Simulation summary

D019 Ti₃Ga in P6₃/mmc, (0001) in-plane biaxial strain of +1.5% / DFT (PBEsol) / lowest zone-center optical phonon frequency (negative if imaginary) 130.2 cm-1
ordered W₀.₅Mo₀.₅N in Pmm2 / PET-OMAD-S (machine-learned potential) / lowest zone-center optical phonon frequency (negative if imaginary) 123.2 cm-1
PtNi₃ in Pm3̄m, cell parameters taken from MnNi₃ / DFT (PBEsol) / lowest zone-center optical phonon frequency (negative if imaginary) 185.2 cm-1
tetragonal LaC2 in I4/mmm, +1.6% uniaxial strain along [001] / MACE-MPA-0 (machine-learned potential) / lowest zone-center optical phonon frequency (negative if imaginary) 258.6 cm-1
FeCo₂Pd in P6̄m2 / PET-OMat-S (machine-learned potential) / lowest zone-center optical phonon frequency (negative if imaginary) 74.73 cm-1
CaGa₂P₂ in P6₃/mmc, (0001) in-plane biaxial strain of +2.4% / CHGNet 0.3.0 (machine-learned potential) / lowest zone-center optical phonon frequency (negative if imaginary) 41.68 cm-1
Zn₂HgSeTe₂ in I4̄m2 / r2SCAN meta-GGA / lowest zone-center optical phonon frequency (negative if imaginary) 28.12 cm-1
Sc₅Al₂N₇ in C2/m / PET-OMAD-S (machine-learned potential) / lowest zone-center optical phonon frequency (negative if imaginary) 145.4 cm-1
ordered AlTe₀.₅Se₀.₅ in R3m / PBE+D4 / lowest zone-center optical phonon frequency (negative if imaginary) 54.60 cm-1
Ge11C in Cm / SevenNet-0 (machine-learned potential) / lowest zone-center optical phonon frequency (negative if imaginary) 45.98 cm-1
Ni₆MoSi₆ in P6/mmm, (0001) in-plane biaxial strain of +2.4% / r2SCAN meta-GGA / lowest zone-center optical phonon frequency (negative if imaginary) -68.67 cm-1
GeSi2 in C2/m, -1.5% biaxial strain in the (001) plane / GFN1-xTB (tight binding) / lowest zone-center optical phonon frequency (negative if imaginary) 83.49 cm-1
wurtzite GaSb in P63mc, +3.38% shear strain between [1-100] and [11-20] / PET-MAD-S 1.6 (machine-learned potential) / lowest zone-center optical phonon frequency (negative if imaginary) 49.79 cm-1
TlLiTi₄O₈ in F4̄3m / MACE-MPA-0 (machine-learned potential) / lowest zone-center optical phonon frequency (negative if imaginary) 99.23 cm-1
Ta₃VS₁₀ in Amm2 / PET-OMAD-S (machine-learned potential) / lowest zone-center optical phonon frequency (negative if imaginary) -53.74 cm-1
half-Heusler YNiBi in F-43m / DFT (PBE) / lowest zone-center optical phonon frequency (negative if imaginary) 143.6 cm-1